Computed values

Q: What does DFT (r2SCAN) give for BaGe (space group I4_1/amd, #141)?
A: The quadrupole coupling size (Ge) is 66.2 MHz and the highest NQR line (Ge) is 10.2 MHz.

Q: What does DFT (r2SCAN) give for LaZn2Si2 (space group P4/mmm)?
A: The quadrupole coupling size (Zn) is 9.23 MHz, the highest NQR line (Zn) is 2.51 MHz, the field gradient Vzz (Si) is 1.94 ×10²¹ V/m² and the field gradient's asymmetry (Si) is 0.00.

Task: estimate the DFT (r2SCAN) result for ordered Ta0.5Nb0.5VNi (space group Amm2, #38).
Answer: quadrupole coupling size (Nb) 6.17 MHz and highest NQR line (Nb) 0.978 MHz

Task: estimate the r2SCAN+rVV10 result for La3CuSnSe7 (space group P6_3, #173).
Answer: quadrupole coupling size (Cu) 36.5 MHz, highest NQR line (Cu) 18.2 MHz, field gradient Vzz (Sn) -2.32 ×10²¹ V/m² and field gradient's asymmetry (Sn) 0.00

Task: estimate the DFT (r2SCAN) result for PdZnInGa (space group I4mm, #107).
Answer: quadrupole coupling size (Zn) 0.307 MHz, highest NQR line (Zn) 0.092 MHz, field gradient Vzz (In) -7.35 ×10²¹ V/m², field gradient's asymmetry (In) 0.00, quadrupole coupling size (In) 137 MHz and highest NQR line (In) 22.9 MHz

Q: What does r2SCAN+U give for MnTiO3 (space group R-3c, #167)?
A: The quadrupole coupling size (Ti) is 2.70 MHz, the highest NQR line (Ti) is 0.577 MHz, the field gradient Vzz (O) is -1.38 ×10²¹ V/m², the field gradient's asymmetry (O) is 0.69, the quadrupole coupling size (O) is 0.853 MHz and the highest NQR line (O) is 0.237 MHz.

Q: What does DFT (r2SCAN) give for Pd7InBi2 (space group I4/mmm)?
A: The quadrupole coupling size (Bi) is 290 MHz and the highest NQR line (Bi) is 48.4 MHz.

Task: estimate the DFT (r2SCAN) result for MgTi2Ni2 (space group P4/mbm, #127).
Answer: quadrupole coupling size (Ti) 17.3 MHz, highest NQR line (Ti) 3.55 MHz, field gradient Vzz (Ni) 3.29 ×10²¹ V/m², field gradient's asymmetry (Ni) 0.51, quadrupole coupling size (Ni) 12.9 MHz and highest NQR line (Ni) 6.71 MHz

Q: What does DFT (r2SCAN) give for Ti8Nb6Al (space group R-3, #148)?
A: The quadrupole coupling size (Al) is 2.76 MHz and the highest NQR line (Al) is 0.828 MHz.

Task: estimate the r2SCAN+rVV10 result for Cs2CuH3 (space group P6_3/mmc, #194).
Answer: quadrupole coupling size (H) 0.060 MHz and highest NQR line (H) 0.047 MHz

Task: estimate the DFT (r2SCAN) result for Lu4CoB13 (space group P4/mnc, #128).
Answer: quadrupole coupling size (Co) 86.5 MHz and highest NQR line (Co) 18.5 MHz

Task: estimate the r2SCAN+rVV10 result for CsBa2US5 (space group Immm).
Answer: quadrupole coupling size (Ba) 33.3 MHz and highest NQR line (Ba) 17.5 MHz

Q: What does DFT (r2SCAN) give for ThHfN2Te (space group P2_1/m, #11)?
A: The quadrupole coupling size (Hf) is 2836 MHz, the highest NQR line (Hf) is 604 MHz, the field gradient Vzz (Te) is -7.71 ×10²¹ V/m² and the field gradient's asymmetry (Te) is 0.75.

Task: estimate the DFT (r2SCAN) result for CaMgPdGa2 (space group Imm2, #44).
Answer: quadrupole coupling size (Mg) 1.75 MHz, highest NQR line (Mg) 0.477 MHz, field gradient Vzz (Pd) 7.68 ×10²¹ V/m², field gradient's asymmetry (Pd) 0.14, quadrupole coupling size (Pd) 123 MHz and highest NQR line (Pd) 36.6 MHz

Q: What does DFT (r2SCAN) give for Ba3CrN3 (space group P63/m)?
A: The quadrupole coupling size (Cr) is 46.6 MHz, the highest NQR line (Cr) is 23.3 MHz, the field gradient Vzz (N) is 3.90 ×10²¹ V/m², the field gradient's asymmetry (N) is 0.42, the quadrupole coupling size (N) is 1.93 MHz and the highest NQR line (N) is 1.65 MHz.

Q: What does DFT (r2SCAN) give for Na3Ga3Te2O12 garnet?
A: The quadrupole coupling size (O) is 7.97 MHz and the highest NQR line (O) is 2.31 MHz.

Task: estimate the DFT (r2SCAN) result for RuCuAl2 (space group Cmme, #67).
Answer: quadrupole coupling size (Cu) 10.4 MHz and highest NQR line (Cu) 5.33 MHz

Q: What does DFT (r2SCAN) give for ErNi2Ge2 (space group I4/mmm, #139)?
A: The quadrupole coupling size (Ge) is 33.9 MHz and the highest NQR line (Ge) is 5.65 MHz.

Task: estimate the DFT (r2SCAN) result for Ca2MnIr3Ge4 (space group P-4m2, #115).
Answer: quadrupole coupling size (Mn) 19.3 MHz and highest NQR line (Mn) 5.75 MHz

Task: estimate the DFT (r2SCAN) result for Ca2(O2)F2 (space group C2/m, #12).
Answer: quadrupole coupling size (O) 18.6 MHz, highest NQR line (O) 5.59 MHz, field gradient Vzz (F) -1.31 ×10²¹ V/m² and field gradient's asymmetry (F) 0.70

Q: What does DFT (r2SCAN) give for 6H-perovskite Ba3MgSb2O9?
A: The quadrupole coupling size (Sb) is 28.0 MHz and the highest NQR line (Sb) is 8.40 MHz.

Q: What does DFT (r2SCAN) give for Mg2AuAl3 (space group P6_3/mmc, #194)?
A: The quadrupole coupling size (Al) is 1.91 MHz and the highest NQR line (Al) is 0.538 MHz.

Task: estimate the DFT (r2SCAN) result for Mg8Ni2Pd (space group C2/m).
Answer: quadrupole coupling size (Pd) 31.0 MHz and highest NQR line (Pd) 8.43 MHz

Task: estimate the DFT (r2SCAN) result for Sr2ZrPt7Ge3 (space group I-4m2, #119).
Answer: quadrupole coupling size (Zr) 3.26 MHz and highest NQR line (Zr) 0.979 MHz